{"formula": "cubic ordered Si0.5Sn0.125Ge0.375", "sg": "P-43m, no. 215", "xc": "GFN1-xTB (tight binding)", "bulk modulus [GPa]": 77}
{"formula": "orthorhombic ordered W0.5Mo0.5Te2", "sg": "Pmn21, no. 31", "case": "2D sheet, 1 ML", "xc": "PBE+D3(BJ)", "mean distance to the nearest neighbour [Å]": 2.740, "height between the outermost atoms [Å]": 4.169, "lattice constant a [Å]": 3.437, "lattice constant b [Å]": 6.283}
{"formula": "trigonal ZrSSe", "sg": "P3m1, no. 156", "case": "2D sheet, 2L", "xc": "PBE+D3(BJ)", "ionization potential [eV]": 5.77}
{"formula": "rhombohedral PtTe", "sg": "R-3m, no. 166", "case": "Sb substitutional on Te, +1% biaxial strain in the (0001) plane, 1/14 doping", "xc": "PW91", "density of states within about 0.4 eV of the Fermi level [states/eV per atom]": 0.451}
{"formula": "tetragonal ordered Mg0.6Zn0.4O", "sg": "I4/mmm, no. 139", "case": "neutral vacancy on the Zn sublattice, 50-site supercell, all Δμ = 0 relative to the elemental phases", "xc": "PET-OMat-S (machine-learned potential)", "defect formation energy [eV]": 3.60}
{"formula": "orthorhombic NbW2Mo3 (010) surface", "sg": "Amm2, no. 38", "case": "d_slab = 9.0 Å", "xc": "DFT-PBEsol", "work function [eV]": 4.36}
{"formula": "orthorhombic Rb2SnBr2I4", "sg": "Imm2, no. 44", "xc": "DFT-r2SCAN", "remark": "doubtful: it includes the strain energy of another functional's geometry", "energy of formation [eV per atom]": -1.27}
{"formula": "cubic antiperovskite Ca3GeO", "sg": "Pm-3m, no. 221", "xc": "DFT-PBE", "remark": "doubtful", "shear modulus (Hill average) [GPa]": 48.54, "Young's modulus (Hill average) [GPa]": 113.3, "elastic constant C11 [GPa]": 117.5, "elastic constant C12 [GPa]": 26.35, "elastic constant C44 [GPa]": 50.63, "Poisson's ratio (Hill average)": 0.167}
{"formula": "hexagonal ZrSiC2", "sg": "P63mc, no. 186", "xc": "DFT-PBE", "calculated smallest direct gap [eV]": 0.903}
{"formula": "rhombohedral ZnSiPAs (11-20) surface", "sg": "R3m, no. 160", "case": "d_slab = 7.8 Å", "xc": "DFT-PBEsol", "electron affinity [eV]": 4.85}
{"formula": "BP", "case": "(10-10) film, about 8 Å thick", "xc": "RPBE", "electron affinity [eV]": 4.33}
{"formula": "α-sodium cobalt oxide (11-20) surface", "case": "d_slab = 4.4 Å", "xc": "PW91", "remark": "doubtful: it includes the strain energy of another functional's geometry", "surface energy [J/m²]": 1.53}
{"formula": "Hg2SeTe", "sg": "P3m1", "case": "(11-20) surface, 9.1 Å film", "xc": "DFT-PBE", "surface energy [J/m²]": 0.06}
{"formula": "tetragonal BaSrZr2O6", "sg": "I-42m, no. 121", "case": "Hf substitutional on Zr, 1 out of 8", "xc": "DFT-r2SCAN", "remark": "doubtful", "substitution energy [eV]": -0.28}
{"formula": "Ga3AlN4", "sg": "Cm", "case": "(010) surface, 4.7 Å film", "xc": "DFT-PBEsol", "mean distance to the nearest neighbour [Å]": 1.855, "distance between the film's outermost nuclei [Å]": 3.271, "shortest distance between two atoms [Å]": 1.798}
{"formula": "tetragonal AgSn2 (110) surface", "sg": "I4/mmm, no. 139", "case": "d_slab = 11.4 Å", "xc": "DFT-PBE", "remark": "doubtful", "density of states within about 0.2 eV of the Fermi level [states/eV per atom]": 0.629}
{"formula": "Ti2NbN3", "sg": "I4/mmm", "xc": "DFT-PBE", "lattice constant a [Å]": 3.053, "lattice constant c [Å]": 12.91, "density [g/cm³]": 6.365, "mean distance to the nearest neighbour [Å]": 2.113, "shortest distance between two atoms [Å]": 2.089}
{"formula": "Ba2ZrTiO6", "sg": "Pmm2", "case": "neutral Ti vacancy, 40-atom cell", "xc": "DFT-PBEsol", "mean outward shift of the defect site's first shell of neighbours [Å]": 0.195, "largest shift of a host atom [Å]": 0.285}
{"formula": "orthorhombic LaTh3Zn2 (110) surface", "sg": "Fmm2, no. 42", "case": "d_slab = 9.7 Å", "xc": "DFT-r2SCAN", "mean distance to the nearest neighbour [Å]": 2.976, "distance between the film's outermost nuclei [Å]": 8.409, "shortest distance between two atoms [Å]": 2.680}
{"formula": "thallium indium disulfide-III (11-20) surface", "case": "d_slab = 5.7 Å", "xc": "DFT-PBEsol", "electron affinity [eV]": 3.78}
{"formula": "rhombohedral K2O6BrCl", "sg": "R3m, no. 160", "xc": "DFT-PBEsol", "mean electronic relative permittivity": 2.663, "long-wavelength refractive index (mean over directions)": 1.632, "birefringence (extraordinary less ordinary index)": -0.135}
{"formula": "cubic Cs2MgZnF6", "sg": "Fm-3m, no. 225", "xc": "PET-MAD-S 1.6 (machine-learned potential)", "shear modulus (Hill average) [GPa]": 35.67, "Young's modulus (Hill average) [GPa]": 92.22, "highest zone-centre vibration of the computed cell [cm⁻¹]": 408.2, "energy of mixing from CsMgF3 and CsZnF3 in the Pm-3m structure [meV/atom]": 1.030, "Poisson's ratio (Hill average)": 0.293, "longitudinal speed of sound in a polycrystal [km/s]": 4.814}
{"formula": "BaTi2As2O", "sg": "P4/mmm", "case": "Hf substituting for Ti, 1 in 8", "xc": "DFT-PBE", "remark": "doubtful: it includes the strain energy of another functional's geometry", "substitution energy [eV]": 0.02}
{"formula": "rhombohedral Zr4CN3", "sg": "R-3m, no. 166", "xc": "AM05", "density of states within about 0.4 eV of the Fermi level [states/eV per atom]": 0.290}